1. a-InGaZnO (In:Ga:Zn = 1:2:1), Zn atom (bonded to 4 O; 3.80 Å from the defect) at an O vacancy with one H 3.5 Å away (charge -1; as H on metal; the missing O was bonded to 1 In and 2 Ga; the metals nearest to the vacant site are In at 1.5 Å, Ga at 1.7 Å, In at 2.6 Å, Ga at 2.9 Å and Ga at 3.2 Å): r²SCAN (remark: not checked against measurements; a learned potential made the glass; metals trap two of the electrons, and in HSE06 such forms are almost never as stable as charge +1; without the cell's charged background, about 0.2 eV higher per unit of positive charge; with the core hole its sign may differ) initial-state Zn 1s binding-energy shift (relative to its element's mean in the defect-free film) -0.18 eV, initial-state Zn 1s binding-energy shift (relative to the same atom without the defect) -0.31 eV
2. amorphous In-Ga-Zn oxide (In:Ga:Zn = 2:1:3), Zn atom (bonded to 4 O; 3.73 Å from the defect) (the higher in shift of 2 such) at interstitial H (charge -1; as H on metal; nearest metals Ga at 1.6 Å, In at 1.9 Å, Zn at 2.7 Å, Zn at 3.0 Å and Ga at 3.2 Å): r²SCAN (remark: not checked against measurements; a learned potential made the glass; usually not the lowest form at this charge; without the cell's charged background, about 0.2 eV higher per unit of positive charge; with the core hole its sign may differ) initial-state Zn 1s binding-energy shift (relative to its element's mean in the defect-free film) -0.22 eV, initial-state Zn 1s binding-energy shift (relative to the same atom without the defect) -0.22 eV
3. amorphous indium zinc oxide with an atomic In:Zn ratio of 1:2, Zn atom (bonded to 4 O; 3.31 Å from the defect) at an O vacancy holding one H (charge +1; as H on metal; the missing O was bonded to 1 In and 3 Zn; nearest metals Zn at 1.9 Å, Zn at 1.9 Å, In at 2.4 Å, Zn at 2.8 Å and In at 3.0 Å): r²SCAN (remark: not checked against measurements; a learned potential made the glass; includes a lasting rearrangement of the glass; without the cell's charged background, about 0.2 eV higher per unit of positive charge; with the core hole its sign may differ) initial-state Zn 1s binding-energy shift (relative to its element's mean in the defect-free film) -0.11 eV, initial-state Zn 1s binding-energy shift (relative to the same atom without the defect) -0.16 eV
4. amorphous Ga-Zn oxide (Ga:Zn = 1:5), Zn atom (bonded to 4 O; 3.94 Å from the defect) at an O vacancy holding one H (charge +1; as H on metal; the missing O was bonded to 1 Ga and 2 Zn; nearest metals Ga at 1.7 Å, Zn at 1.9 Å, Zn at 2.1 Å, Ga at 3.2 Å and Zn at 3.2 Å): r²SCAN (remark: not checked against measurements; a learned potential made the glass; without the cell's charged background, about 0.2 eV higher per unit of positive charge; with the core hole its sign may differ) initial-state Zn 1s binding-energy shift (relative to its element's mean in the defect-free film) 0.05 eV, initial-state Zn 1s binding-energy shift (relative to the same atom without the defect) 0.15 eV
5. amorphous indium zinc oxide with an atomic In:Zn ratio of 1:5, Zn atom (bonded to 4 O; 3.71 Å from the defect) at an O vacancy (charge +2; the missing O was bonded to 4 Zn; nearest metals Zn at 1.7 Å, Zn at 2.4 Å, Zn at 2.7 Å, Zn at 2.9 Å and In at 3.1 Å): r²SCAN (remark: not checked against measurements; a learned potential made the glass; includes a lasting rearrangement of the glass; without the cell's charged background, about 0.2 eV higher per unit of positive charge; with the core hole its sign may differ) initial-state Zn 1s binding-energy shift (relative to its element's mean in the defect-free film) 0.09 eV, initial-state Zn 1s binding-energy shift (relative to the same atom without the defect) 0.25 eV
6. amorphous indium zinc oxide with an atomic In:Zn ratio of 1:1, Zn atom (bonded to 4 O; 2.72 Å from the defect) at interstitial H (charge -1; as a hydroxyl; nearest metals Zn at 2.5 Å, Zn at 2.7 Å, In at 2.8 Å, In at 2.8 Å and In at 3.0 Å): r²SCAN (remark: not checked against measurements; a learned potential made the glass; it may ionize in a larger cell; metals trap two of the electrons, and in HSE06 such forms are almost never as stable as charge +1; without the cell's charged background, about 0.2 eV higher per unit of positive charge; with the core hole its sign may differ) initial-state Zn 1s binding-energy shift (relative to its element's mean in the defect-free film) 0.49 eV, initial-state Zn 1s binding-energy shift (relative to the same atom without the defect) 0.20 eV
7. amorphous gallium zinc oxide with an atomic Ga:Zn ratio of 1:2, Zn atom (bonded to 4 O; 2.41 Å from the defect) at an O vacancy holding one H (charge +1; as H on metal; the missing O was bonded to 1 Ga and 3 Zn; nearest metals Zn at 1.8 Å, Zn at 1.9 Å, Zn at 2.8 Å, Ga at 3.0 Å and Zn at 3.2 Å): r²SCAN (remark: not checked against measurements; a learned potential made the glass; includes a lasting rearrangement of the glass; without the cell's charged background, about 0.2 eV higher per unit of positive charge; with the core hole its sign may differ) initial-state Zn 1s binding-energy shift (relative to its element's mean in the defect-free film) 0.00 eV, initial-state Zn 1s binding-energy shift (relative to the same atom without the defect) 0.36 eV
8. low-density amorphous InGaZnO4 (5.53 g/cm³), Zn atom (neighbours O at 1.92, 1.92 and 2.06 Å; H at 1.72 Å; nearest metal In at 2.80 Å; 1.72 Å from the defect) at an O vacancy with one H 2.2 Å away (charge -1; as H on metal; the missing O was bonded to 2 In and 1 Ga; the metals nearest to the vacant site are In at 1.4 Å, In at 1.9 Å, Ga at 2.9 Å, Zn at 3.0 Å and Ga at 3.1 Å): r²SCAN (remark: not checked against measurements; a learned potential made the glass; it may ionize in a larger cell; metals trap two of the electrons, and in HSE06 such forms are almost never as stable as charge +1; without the cell's charged background, about 0.2 eV higher per unit of positive charge; with the core hole its sign may differ) initial-state Zn 1s binding-energy shift (relative to its element's mean in the defect-free film) 0.07 eV, initial-state Zn 1s binding-energy shift (relative to the same atom without the defect) -0.47 eV
9. amorphous Ga-Zn oxide (Ga:Zn = 2:1), Zn atom (bonded to 4 O; to 3 O without the defect; 2.97 Å from the defect) at interstitial H (charge -1; as H on metal; nearest metals Ga at 1.6 Å, Ga at 2.7 Å, Zn at 3.0 Å, Zn at 3.0 Å and Ga at 3.1 Å): r²SCAN (remark: not checked against measurements; a learned potential made the glass; usually not the lowest form at this charge; without the cell's charged background, about 0.2 eV higher per unit of positive charge; with the core hole its sign may differ) initial-state Zn 1s binding-energy shift (relative to its element's mean in the defect-free film) -0.22 eV, initial-state Zn 1s binding-energy shift (relative to the same atom without the defect) -0.56 eV
10. amorphous In-Ga-Zn oxide (In:Ga:Zn = 1:4:1), Zn atom (neighbours O at 1.91, 1.96 and 2.04 Å; H at 1.72 Å; nearest metal Zn at 2.76 Å; 1.72 Å from the defect) at an O vacancy holding two H (charge 0; as two H on metals; the missing O was bonded to 1 In, 1 Ga and 2 Zn; nearest metals Zn at 1.9 Å, Zn at 2.0 Å, In at 2.2 Å, Ga at 2.3 Å and Ga at 3.6 Å): r²SCAN (remark: not checked against measurements; a learned potential made the glass; includes a lasting rearrangement of the glass; with the core hole its sign may differ) initial-state Zn 1s binding-energy shift (relative to its element's mean in the defect-free film) 0.86 eV, initial-state Zn 1s binding-energy shift (relative to the same atom without the defect) 0.58 eV
11. a-InGaZnO (In:Ga:Zn = 2:1:2), Zn atom (bonded to 5 O; 3.54 Å from the defect) at an O vacancy holding two H (charge +2; as one H on metal and a hydroxyl; the missing O was bonded to 2 In and 1 Zn; nearest metals In at 1.8 Å, Zn at 2.5 Å, Zn at 2.7 Å, In at 2.8 Å and Zn at 3.2 Å): r²SCAN (remark: not checked against measurements; a learned potential made the glass; the structure isn't a minimum in HSE06; includes a lasting rearrangement of the glass; without the cell's charged background, about 0.2 eV higher per unit of positive charge; with the core hole its sign may differ) initial-state Zn 1s binding-energy shift (relative to its element's mean in the defect-free film) -0.03 eV, initial-state Zn 1s binding-energy shift (relative to the same atom without the defect) 0.10 eV
12. amorphous gallium zinc oxide with an atomic Ga:Zn ratio of 1:1, Zn atom (bonded to 4 O; 2.22 Å from the defect) at interstitial H (charge -1; as a hydroxyl; nearest metals Zn at 2.2 Å, Zn at 2.5 Å, Ga at 2.7 Å, Ga at 2.8 Å and Ga at 3.0 Å): r²SCAN (remark: not checked against measurements; a learned potential made the glass; metals trap two of the electrons; without the cell's charged background, about 0.2 eV higher per unit of positive charge; with the core hole its sign may differ) initial-state Zn 1s binding-energy shift (relative to its element's mean in the defect-free film) 0.01 eV, initial-state Zn 1s binding-energy shift (relative to the same atom without the defect) -0.24 eV
13. a-InGaZnO (In:Ga:Zn = 1:3:2), Zn atom (bonded to 4 O; 3.99 Å from the defect) at an O vacancy with one H 2.6 Å away (charge -1; as H on metal; the missing O was bonded to 1 Ga and 3 Zn; the metals nearest to the vacant site are Ga at 1.5 Å, Zn at 1.7 Å, Zn at 1.8 Å, Zn at 3.0 Å and Ga at 3.3 Å): r²SCAN (remark: not checked against measurements; a learned potential made the glass; metals trap two of the electrons, and in HSE06 such forms are almost never as stable as charge +1; without the cell's charged background, about 0.2 eV higher per unit of positive charge; with the core hole its sign may differ) initial-state Zn 1s binding-energy shift (relative to its element's mean in the defect-free film) -0.46 eV, initial-state Zn 1s binding-energy shift (relative to the same atom without the defect) -0.47 eV
14. amorphous indium zinc oxide with an atomic In:Zn ratio of 1:3, Zn atom (bonded to 4 O; 3.27 Å from the defect) at an O vacancy with one H 4.1 Å away (charge -1; as H on metal; the missing O was bonded to 1 In and 3 Zn; the metals nearest to the vacant site are In at 1.4 Å, Zn at 1.8 Å, Zn at 2.1 Å, Zn at 2.7 Å and Zn at 3.3 Å): r²SCAN (remark: not checked against measurements; a learned potential made the glass; it may ionize in a larger cell; metals trap two of the electrons, and in HSE06 such forms are almost never as stable as charge +1; without the cell's charged background, about 0.2 eV higher per unit of positive charge; with the core hole its sign may differ) initial-state Zn 1s binding-energy shift (relative to its element's mean in the defect-free film) 0.18 eV, initial-state Zn 1s binding-energy shift (relative to the same atom without the defect) 0.00 eV
15. a-InGaZnO (In:Ga:Zn = 1:1:2), Zn atom (bonded to 4 O; 3.87 Å from the defect) at an O vacancy holding two H (charge 0; as two H on metals; the missing O was bonded to 1 Ga and 2 Zn; nearest metals Ga at 1.9 Å, Zn at 1.9 Å, Zn at 2.1 Å, Zn at 3.1 Å and Ga at 3.3 Å): r²SCAN (remark: not checked against measurements; a learned potential made the glass; with the core hole its sign may differ) initial-state Zn 1s binding-energy shift (relative to its element's mean in the defect-free film) -0.12 eV, initial-state Zn 1s binding-energy shift (relative to the same atom without the defect) -0.05 eV
16. amorphous In-Zn oxide (In:Zn = 2:1), Zn atom (bonded to 4 O; 2.46 Å from the defect) at interstitial H (charge +1; as a hydroxyl; nearest metals Zn at 2.4 Å, Zn at 2.5 Å, Zn at 2.5 Å, In at 2.8 Å and Zn at 2.9 Å): r²SCAN (remark: not checked against measurements; a learned potential made the glass; without the cell's charged background, about 0.2 eV higher per unit of positive charge; with the core hole its sign may differ) initial-state Zn 1s binding-energy shift (relative to its element's mean in the defect-free film) 0.30 eV, initial-state Zn 1s binding-energy shift (relative to the same atom without the defect) 0.42 eV
17. a-InGaZnO (In:Ga:Zn = 5:1:6), Zn atom (bonded to 4 O; 3.59 Å from the defect) at an O vacancy holding one H (charge +1; as H on metal; the missing O was bonded to 2 In and 2 Zn; nearest metals Zn at 1.7 Å, In at 2.0 Å, In at 2.6 Å, Zn at 2.8 Å and Zn at 3.0 Å): r²SCAN (remark: not checked against measurements; a learned potential made the glass; without the cell's charged background, about 0.2 eV higher per unit of positive charge; with the core hole its sign may differ) initial-state Zn 1s binding-energy shift (relative to its element's mean in the defect-free film) -0.44 eV, initial-state Zn 1s binding-energy shift (relative to the same atom without the defect) 0.04 eV
18. a-InGaZnO (In:Ga:Zn = 1:3:6), Zn atom (neighbours O at 1.91, 1.99, 2.00 and 2.07 Å; nearest metal Ga at 2.96 Å; 2.43 Å from the defect) at interstitial H (charge +1; as a hydroxyl; nearest metals Zn at 2.3 Å, Zn at 2.4 Å, Zn at 2.5 Å, Zn at 2.6 Å and In at 2.8 Å): r²SCAN (remark: not checked against measurements; a learned potential made the glass; includes a lasting rearrangement of the glass; without the cell's charged background, about 0.2 eV higher per unit of positive charge; with the core hole its sign may differ) initial-state Zn 1s binding-energy shift (relative to its element's mean in the defect-free film) -0.38 eV, initial-state Zn 1s binding-energy shift (relative to the same atom without the defect) -0.66 eV
19. amorphous indium zinc oxide with an atomic In:Zn ratio of 5:1, Zn atom (bonded to 4 O; 3.80 Å from the defect) at an O vacancy (charge +2; the missing O was bonded to 3 In; nearest metals In at 2.3 Å, In at 2.5 Å, In at 3.2 Å, In at 3.6 Å and In at 3.7 Å): r²SCAN (remark: not checked against measurements; a learned potential made the glass; includes a lasting rearrangement of the glass; without the cell's charged background, about 0.2 eV higher per unit of positive charge; with the core hole its sign may differ) initial-state Zn 1s binding-energy shift (relative to its element's mean in the defect-free film) -0.33 eV, initial-state Zn 1s binding-energy shift (relative to the same atom without the defect) -0.04 eV
20. a-InGaZnO (In:Ga:Zn = 3:1:1), Zn atom (bonded to 4 O; 2.27 Å from the defect) at an O vacancy holding one H (charge -1; as H on metal; the missing O was bonded to 2 In and 2 Zn; nearest metals Zn at 1.7 Å, In at 2.2 Å, Zn at 2.3 Å, In at 2.6 Å and Zn at 3.7 Å): r²SCAN (remark: not checked against measurements; a learned potential made the glass; it may ionize in a larger cell; metals trap two of the electrons, and in HSE06 such forms are almost never as stable as charge +1; without the cell's charged background, about 0.2 eV higher per unit of positive charge; with the core hole its sign may differ) initial-state Zn 1s binding-energy shift (relative to its element's mean in the defect-free film) 0.35 eV, initial-state Zn 1s binding-energy shift (relative to the same atom without the defect) 0.03 eV